formula & symmetry & case & theory & remark & result \\
\hline
AlPt & P2$_1$3 & unsupported (110) film with a thickness of 3.1 nm, made, 54 atomic layers, both faces Al-terminated and cut 0.65 Å above the next Al/Pt layer, 300 K, current along [001] & r2SCAN meta-GGA & not checked against measurements & Sharvin conductance per unit width with E$_F$ shifted by -0.2 eV 11.0 G₀/nm; Sharvin conductance per unit width with E$_F$ shifted by -0.1 eV 9.48 G₀/nm; Sharvin conductance per unit width with E$_F$ shifted by +0.1 eV 9.42 G₀/nm; Sharvin conductance per unit width with E$_F$ shifted by +0.2 eV 8.73 G₀/nm \\
tetragonal (P42/nmc) Hf0.5Zr0.5O2 with Mg on 3.12% of the cation sites and compensating vacancies on 1.56% of the O sites & - & clamped to the polar phase's (001) plane at +1% biaxial strain, in its own lowest orientation, one quasi-random Zr16Hf15MgO63 cell & HSE06 on r²SCAN+rVV10 geometries & not checked against measurements; the tetragonal cell is distorted, and is tetragonal only on average & offset of the highest occupied level from that of the polar Pca2_1 film, aligned at the anions -0.09 eV; conduction-band offset relative to the polar Pca21 film (anion-aligned) 0.28 eV \\
NiCp2 adsorbed on bare monoclinic HfO2(-111) & - & coverage 0.76 per nm², intact & rev-vdW-DF2//r²SCAN+rVV10 & not checked against measurements & adsorption energy (negative if bound) -0.84 eV \\
SiC & P6$_3$mc & Cu_Si at the Si core of the basal-plane 90° Shockley partial dislocation, 4H polytype, Burgers vector 1/3⟨1-100⟩, line along ⟨11-20⟩, glide plane (0001), core structure: glide set, with the single-period reconstruction, one defect per 12.3 Å of line & r2SCAN meta-GGA & - & distance between Cu and its closest neighboring atom at the core, charge -1 1.95 Å; Löwdin Q(Cu), core site, charge state -1 0.97 e; distance of the lowest-energy site from the dislocation core centre, charge state -1 1.3 Å; excess Voronoi volume, in the undecorated dislocation core, of the lowest-energy site for defect charge -1 13.2 % \\
wurtzite AlN & P63mc & Sc on Al's site next to a vacancy of Al, charge 0, spin 3/2, about Cs symmetry, nucleus: N with 2 Al at 1.83 Å and 1 Sc at 2.00 Å, 3.23 Å from the atom with the most spin & HSE06 hybrid DFT & - & smallest-magnitude principal value of the ¹⁴N hyperfine tensor 3.79 MHz; ¹⁴N HFC principal value A$_{ii}$ (second largest in magnitude) 3.88 MHz; largest-magnitude principal value of the ¹⁴N hyperfine tensor 23.3 MHz; core polarisation term of the ¹⁴N isotropic HFCC -6.78 MHz \\
clean (110) surface of molybdenum & - & band of the C-H stretch of CH3 bonded to N (the higher in wavenumber of 2 such; 2 modes per cell) at the reacting site before the step NMe2* + H* → HNMe2 (earlier: HNMe2 dissociates at a bond to H), 1.1 nm² cell & DFT (PBEsol) & such values missed their lab check in r2SCAN+rVV10 & intensity-weighted mean harmonic frequency 2909 cm⁻¹ \\
As dangling bond (backed by two Ga and one As) with added NH2 near the interface of Al2O3 on As-terminated GaAs(001) & - & 1.2 Å into the GaAs from interface 2, the lower As-terminated (001) face of GaAs against Al2O3 & r2SCAN meta-GGA & one site in one model; the site was built around H, so may be tight; a lower structure may be missing; the passivant also bonds to other atoms; not checked against measurements & energy released on binding a free NH$_2$ radical (positive if bound), charge -1 throughout 1.26 eV; binding energy (bound if positive) w.r.t. the free NH$_2$ radical, p-type limit with E$_F$ at the VBM of GaAs 2.21 eV; NH$_2$-radical binding energy, positive if bound, Fermi level at the gap center of GaAs 1.79 eV; NH$_2$ removal energy to a free NH$_2$ radical with E$_F$ at the GaAs conduction-band minimum 1.36 eV \\
wurtzite AlN with Zn on 8.33% of the cation sites and Hf on 8.33% of the cation sites & - & (0001) film at 0% biaxial strain, one quasi-random Al40Zn4Hf4N48 cell, uniform polarization reversal through the layered hexagonal structure & HSE06 on r²SCAN+rVV10 geometries & - & theoretical VBM–CBM gap (at the transition state) 3.26 eV \\
rutile (TiO$_2$) & - & $\mathrm{Os_{Ti}}$, charge 0, spin 1, about D2h symmetry, nucleus: Ti with 6 O at 1.92 to 1.97 Å, 3.59 Å from the atom with the most spin, mean of 4 alike & PBEsol on HSE06 geometries & - & N↑ − N↓ in the atom's Voronoi cell 0.009 electrons \\
Sn-doped InAlP$_2$ (P-4m2, 6.25% of In sites substituted, 6.8×10²⁰ cm⁻³) & - & ordered alloy, periodic array of neutral dopants, at the undoped r2SCAN lattice, no spin-orbit coupling & TASK on r²SCAN geometries & not checked against measurements; its carriers are neither clearly free nor bound & doping-induced valence band edge shift (aligned at the host cores) -0.027 eV; VBM spectral weight 99 %; Sn contribution to the valence band maximum 0.6 %; E$_v$(minority spin) − E$_v$(majority spin) 0.015 eV; E$_C$(doped) − E$_C$(undoped) with the host cores aligned -0.065 eV; Bloch character retained by the conduction band edge 98 % \\
O vacancy with 2 neighboring O replaced by 2 N, near the a-La$_2$O$_3$/a-SiO$_2$ interface & - & 1.8 Å into the amorphous La2O3 from interface 1 & HSE06 hybrid DFT & one site in one model; involves a charge at which two N have bonded as N2 or its anion; the defect moves or rebonds away from this site & total spin magnetic moment (q = +1) 1 μB; peak single-atom spin from Hirshfeld population analysis, on La, in the +1 charge state 0.23 μB \\
a-In–Ga–Zn–O with cation ratio In:Ga:Zn = 1:3:2 & - & Zn atom (bonded to 5 O; to 4 O without the defect; 3.69 Å from the defect) at an O vacancy (charge 0; the missing O was bonded to 1 In, 2 Ga and 1 Zn; nearest metals In at 1.6 Å, Ga at 2.0 Å, Zn at 2.1 Å, Ga at 2.2 Å and Zn at 3.6 Å) & r2SCAN meta-GGA & not checked against measurements; a learned potential made the glass; with the core hole its sign may differ & initial-state Zn 1s binding energy relative to the average for zinc in the defect-free film -0.21 eV; initial-state ΔBE(Zn 1s) vs. the same atom without the defect -0.20 eV \\
alpha-Al2O3 & R-3c & Hf on Al's site next to Mg on Al's site, charge +1, spin 1/2, about C1 symmetry, nucleus: O with 3 Al at 1.84 to 2.02 Å and 1 Mg at 2.36 Å, with the most spin & PBEsol on HSE06 geometries & - & ¹⁷O isotropic hyperfine coupling constant -25.9 MHz; uniaxial hyperfine constant b of the oxygen-17 nucleus (A∥ = a + 2b) -67.4 MHz; ¹⁷O C$_Q$ -6.43 MHz; N↑ − N↓ in the atom's Voronoi cell 0.434 electrons \\
wurtzite GaN & P63mc & In on Ga's site next to interstitial F, charge 0, spin 1/2, about C1 symmetry, nucleus: F with 2 Ga at 1.86 to 2.01 Å, part of the defect, 2.19 Å from the atom with the most spin & DD-PBE0 on HSE06 geometries & this charge is never the stable one & a$_{iso}$(¹⁹F) 259 MHz; anisotropic ¹⁹F hyperfine constant b (A∥ = a + 2b) 137 MHz; N↑ − N↓ in the atom's Voronoi cell 0.070 electrons \\
short-circuited Re(0001)/HfO$_2$(111)/Re(0001) capacitor with a polar Pca2_1 film & - & 6 cation planes thick, hcp Re strained to fit the film, abrupt single-domain model, polarization counted from cubic fluorite & RPBE on r²SCAN+rVV10 geometries & the same calculation in r2SCAN+rVV10 missed its lab check; includes any change in the interface's bonding & change in electron Schottky barrier height on polarization reversal (P away from minus toward the electrode) -0.18 eV \\
Ru(0001)-(2×2)-O (hcp hollow, 1/4 ML) & - & band of the W-F stretch of F bonded to W (one mode per cell) at the reacting site after the step WF6 → WF5* + F*, 1.0 nm² cell & rev-vdW-DF2 & such values missed their lab check in r2SCAN+rVV10; the product may have lower forms & harmonic normal-mode frequency 637 cm⁻¹ \\
HF-aided breaking of the Si-Cl bond of SiCl$_2$(OH)-Cl by H2O under aqueous conditions & - & 3 further explicit waters, etchant at 1 mol/L, associative path & PBE0-D3(BJ)/SMD//B3LYP-D4 & this method missed its lab check & Gibbs free energy of association of the separated reactants into the reactant complex at 25 °C 11.1 kJ/mol \\
V_O near the interface of amorphous HfO$_2$ deposited on monolayer WS$_2$ & - & 6.1 Å into the amorphous HfO2 from interface 2, at a site bonded to 3 Hf & HSE06+D3(BJ) & one site in one model; one charge is only metastable; a nearby site is lower; a lower state of another sort isn't counted; not converged with the cell's size; a lower structure may be missing; this method missed its lab check & E$_t$ − E$_V$ (+2/+1, ML WS$_2$) 3.21 eV; (+2/+1) transition level below the conduction band minimum of monolayer WS$_2$ -1.14 eV; (+2/+1) charge transition level above the a-HfO$_2$ VBM 4.51 eV; conduction band minimum of amorphous HfO$_2$ minus the (+2/+1) charge transition level 1.04 eV; E$_t$ − E$_V$ (+2/0, ML WS$_2$) 2.92 eV; (+2/0) transition level below the conduction band minimum of monolayer WS$_2$ -0.85 eV \\
Co & P6$_3$/mmc & unsupported (0001) film with a thickness of 2.38 nm, made, 12 atomic layers, 300 K, current along [1-100] & DFT (PBEsol) & not checked against measurements & Sharvin conductance per unit width with E$_F$ shifted by -0.2 eV 33.1 G₀/nm; Sharvin conductance per unit width with E$_F$ shifted by -0.1 eV 33.6 G₀/nm; Sharvin conductance per unit width with E$_F$ shifted by +0.1 eV 35.6 G₀/nm; Sharvin conductance per unit width with E$_F$ shifted by +0.2 eV 36.9 G₀/nm \\
Mg on Ga's site near the interface of amorphous HfO2 on amorphous InGa3Zn2O8 & - & 0.5 Å into the amorphous InGa3Zn2O8 from interface 2, at a site bonded to 4 O & HSE06 hybrid DFT & one site in one model; involves a charge at which the stack's own anions bond to each other; this method missed its lab check & effective Hubbard correlation energy U of the defect at charge 0 -0.83 eV \\
amorphous Ga-Zn oxide (Ga:Zn = 1:2) & - & Zn atom (bonded to 4 O; 3.62 Å from the defect) at an O vacancy holding one H (charge +1; as H on metal; the missing O was bonded to 2 Ga and 1 Zn; nearest metals Zn at 1.9 Å, Ga at 2.0 Å, Ga at 2.4 Å, Zn at 3.2 Å and Ga at 3.3 Å) & HSE06 on r²SCAN geometries & such values missed their lab check; a learned potential made the glass; the sign means little, as η is near 1 & zinc-67 quadrupolar coupling C_Q 14.2 MHz \\
wurtzite ZnO & P6$_3$mc & $\mathrm{S_{O}}$–$\mathrm{Na_{Zn}}$ complex, charge 0, spin 1/2, about C3v symmetry, nucleus: Zn with 3 O at 1.93 to 1.96 Å and 1 S at 2.28 Å, 2.28 Å from the atom with the most spin, mean of 3 alike & r²SCAN on HSE06 geometries & this charge is never the stable one & C$_Q$(⁶⁷Zn) 16.6 MHz; N↑ − N↓ in the atom's Voronoi cell 0.009 electrons \\
gas-phase oxygen transfer IrCp + N2O → IrOCp + N2 & - & - & PBE0-D3(BJ)//ωB97X-D3(BJ) & the same calculation in ωB97M-V missed its lab check on transition metals' reaction enthalpies; strong spin-orbit coupling is left out & molar reaction enthalpy Δ$_r$H at T = 298 K -446.0 kJ/mol \\
amorphous In-Ga-Zn oxide (In:Ga:Zn = 1:2:1) & - & Ga atom (with a share of the trapped electrons; neighbours O at 1.87, 1.88 and 1.91 Å; nearest metal Ga at 2.70 Å; 1.58 Å from the defect) at an O vacancy (charge 0; the missing O was bonded to 1 In and 2 Ga; nearest metals Ga at 1.5 Å, Ga at 1.6 Å, In at 2.3 Å, Zn at 2.9 Å and Zn at 2.9 Å) & r²SCAN ΔSCF & not checked against measurements; a learned potential made the glass & Ga 2p core-level binding energy shift relative to the Ga average in the defect-free film -0.64 eV \\